DFT results

MACE-MPA-0 (machine-learned potential) run on Nb2TiTaC4 (niobium titanium tantalum carbide) (P3m1, #156) finished: volume = 12.9 Å³/atom